When Heusler Ni2MnGe is calculated with PBEsol, the mean atomic volume is 11.7 Å^3/atom. When TiSc2SiO7 (space group #8) ([100] axis strained by +1%, remaining dimensions unchanged) is calculated with optB88-vdW, the calculated smallest direct gap is 4.173 eV.